Computed values

1. CoMnP2O7 (P1, No. 1): r2SCAN+U and HSE06 (remark: signs depend on the cell's orientation) piezoelectric stress coefficient (e11) 0.17 C/m², piezoelectric stress coefficient (e12) -0.38 C/m², piezoelectric stress coefficient (e13) 0.50 C/m², piezoelectric stress coefficient (e14) 0.01 C/m², piezoelectric stress coefficient (e15) -0.02 C/m², piezoelectric stress coefficient (e16) -0.29 C/m²
2. BiFeO3 (R3m, No. 160): PBEsol+U elastic constant (C11) 196 GPa, elastic constant (C12) 92.7 GPa, elastic constant (C13) 47.1 GPa, elastic constant (C33) 160 GPa, elastic constant (C44) 12.6 GPa, elastic constant (C14) -21.8 GPa
3. KGa(SeO4)2 (C2/m, No. 12): r²SCAN (remark: without LO-TO splitting) top optical phonon 974 cm-1
4. Mg2InSbN4 (Pmn21), electrons: HSE06 with spin–orbit coupling Seebeck coefficient at 600 K (doping 1e+18 per cm³) -373 μV/K, Seebeck coefficient at 600 K (doping 1e+19 per cm³) -186 μV/K, Seebeck coefficient at 600 K (doping 1e+20 per cm³) -59 μV/K
5. Ca11Al14O32 (C2): r²SCAN elastic constant (C11) 161 GPa, elastic constant (C12) 64.7 GPa, elastic constant (C13) 68.3 GPa, elastic constant (C22) 173 GPa, elastic constant (C23) 58.9 GPa, elastic constant (C33) 165 GPa
6. AgSbS (Pnma): r2SCAN+rVV10 mean phonon frequency 142 cm-1, Debye temperature of the mean phonon frequency 272 K, widest phonon gap 69 cm-1, zero point energy 26.3 meV/atom, isochoric specific heat at 298 K 0.271 J/(g K)
7. CsH3P2O6 (P-1, No. 2): r²SCAN (remark: without LO-TO splitting) top optical phonon 2875 cm-1
8. CsCa(NO2)3 (R3, No. 146): r²SCAN (remark: without LO-TO splitting) top optical phonon 1380 cm-1
9. CaH4C4O6 (C2221): r²SCAN highest polar longitudinal frequency 3321 cm-1
10. orthorhombic Li3AlF6: r²SCAN spontaneous polarisation 0.0 μC/cm², switching barrier upper bound 10.5 meV/atom, polar well depth upper bound 10.5 meV/atom, non-polar reference's energy above the crystal 10.5 meV/atom
11. Ag2BeSiS4 (I-4, No. 82): r²SCAN isochoric specific heat at 298 K 0.445 J/(g K)
12. InF2 (C2/c, No. 15): r²SCAN vibrational free energy (50 K) 38 meV/atom, vibrational free energy (100 K) 34 meV/atom, vibrational free energy (200 K) 14 meV/atom, vibrational free energy (298 K) -15 meV/atom, vibrational free energy (600 K) -146 meV/atom, vibrational free energy (1000 K) -377 meV/atom
13. Bi25VO40 (C2, No. 5): r²SCAN calculated non-polar reference's band gap 1.67 eV
14. HfO2 (Pca2_1, No. 29), temp. 600 K: r²SCAN lattice thermal conductivity (a) 5.2 W/(m K), lattice thermal conductivity (b) 5.1 W/(m K), lattice thermal conductivity (c) 6.1 W/(m K)
15. Sc4InS2 (Cmcm, No. 63): r²SCAN energy of formation -1.4 eV/atom
16. Zn2GaO2N (Cmc2_1, No. 36): r²SCAN largest shear thickness coupling k2 6.4 %, largest clamped film e31f 0.99 C/m², largest harvesting figure 10.1 GPa